| Crystal | Symmetry | Case | Method | Remark | Result |
|---|---|---|---|---|---|
| In4TeSeS2 | P3m1 | - | rVV10 | without LO-TO splitting | highest zone-center phonon 246 cm-1 |
| vacancy-ordered double perovskite Cs2I6Pd | - | using the Rb2PdI6 cell parameters | WC | - | bulk modulus 20 GPa |
| Ba2OTe | R-3m | - | GGA-PBE | - | electron effective mass 0.44 m_e |
| AlSe4V | - | two-dimensional (2D) nanosheet, isotropic in-plane strain of +1.5% | GGA-PBEsol | - | mean distance to the nearest neighbour 2.484 Å; height between the outermost atoms 3.018 Å; shortest distance from V to its first shell of neighbours 2.479 Å; longest distance from V to its first shell of neighbours 2.480 Å |
| O2Sn | P42/nmc, No. 137 | using the ZrO2 cell parameters | PET-OMAD-S (machine-learned potential) | - | elastic constant C11 289.3 GPa; elastic constant C12 253.2 GPa; elastic constant C13 88.33 GPa; elastic constant C33 290.0 GPa; elastic constant C44 -6.86 GPa |
| SnSrTi2O6 | Fm-3m | - | GGA-PBEsol | doubtful | hole mass (harmonic mean over directions) 0.684 m_e |
| La2NiP2Se | P-6m2, No. 187 | - | GGA-PBEsol | - | magnetic moment 0.3 μB/atom |
| Al2Pt | I4/mmm, No. 139 | using the CoAl2 cell parameters | EAM (force field) | - | elastic constant C11 94.92 GPa; elastic constant C12 140.5 GPa; elastic constant C13 120.5 GPa; elastic constant C33 221.5 GPa; elastic constant C44 40.42 GPa |